Simulation summary

With r2SCAN with spin–orbit coupling, we obtain for cementite-type Cr3C an anisotropy constant K of 0.15 MJ/m³ and an E_MAE of 0.012 meV per magnetic atom.